DFT results

compound	symmetry	system	functional	result
Au₂InSr₂	C2/c, monoclinic	197Au Mössbauer spectrum	r²SCAN	Mössbauer quadrupole splitting of gold 3.21 mm/s; electric field gradient (EFG) Vzz at gold nuclei 29.9 ×10²¹ V/m²; gold electric field gradient (EFG) asymmetry parameter 0.26
PtSiY₂	Amm2, orthorhombic	-	r²SCAN	electric field gradient (EFG) Vzz at platinum nuclei 38.3 ×10²¹ V/m²; platinum electric field gradient (EFG) asymmetry parameter 0.11